Computed values

According to PBEsol on HSE06 geometries, the Li_{Mg} defect in periclase (MgO) (charge 0, spin 1/2, about C4v symmetry, nucleus: Mg with 6 O at 2.06 to 2.14 Å, 2.14 Å from the atom with the most spin, mean of 4 alike) (remark: HSE06, which gave the structure, may spread the hole too far) has a magnesium-25 quadrupole coupling constant eQV_zz/h of 0.57 MHz and a spin-up minus spin-down electron count in the atom's Voronoi cell of -0.003 electrons.
At the r2SCAN with HSE06 band edges level, a vanadium substitutional on Al in monoclinic ordered Ga₀.₁₂₅Al₀.₈₇₅N (space group Cm) (chemically ordered alloy, 4b site, 4 N neighbors, mean bond length 1.89 Å) (remark: this method missed its lab check) shows a highest stable charge q of 2 e and a lowest stable charge state q of -1 e.
According to HSE06, the (Al_{Si} + Zr_{Si}) complex in α-quartz SiO₂ (total magnetic moment 1 μB for q = 0 and 0 μB for q = -1) (remark: the pair isn't bound at some charges) has a charge-state transition level (-/0) referenced to the VBM of 1.62 eV and a charge-state transition level (-/0) under the CBM of 6.20 eV.
According to r2SCAN on r2SCAN+rVV10 geometries, an F atom (in F4W; bonded to W, and to Ti of the surface; one of 4 alike) of the adsorbed product of the step WF5* → WF4* + F* (earlier: WF6 dissociates at its bond to F) on bare TiN(100) (coverage 0.86 per nm²) (remark: the product may have lower forms) has a Bader effective charge of fluorine in the ground state of -0.73 e, a Bader atomic charge q(F) in the core-hole final state, hole charge counted of -0.03 e, an adsorbate Bader electron gain in the core-hole state (overstates charge transfer) of 0.65 and a max–min spread in initial-state F 1s chemical shifts among like atoms of 0.38 eV.